Simulation summary

Formula & System & Functional & Result \\
\hline
gas-phase abstraction Co(Me-amd)2 + H → Co(CH3NC(CH3)NCH2)(Me-amd) + H2 & Me-amd: N,N'-dimethylacetamidinate & ωB97X-D3(BJ) & newly formed H–H bond length in the second product 0.76 Å; Mayer bond order of the new H-H bond in the second product 1.00 \\
transition structure for gas-phase silyl-group transfer between SiH$_2$I$_2$ and SiHCl$_3$ to form SiHI$_2$SiCl$_3$ and H$_2$ & on the singlet potential energy surface & ωB97X-D3(BJ) & forming H–H bond length 0.97 Å; H-H Mayer bond order (forming bond) 0.40 \\